Simulation summary

crystal & symmetry & functional & mean distance from Se to its 4 nearest neighbours [Å] \\
\hline
orthorhombic Mg$_{2}$Hg$_{2}$Te$_{3}$Se & Fmm2, orthorhombic & HSE06 & 2.655 \\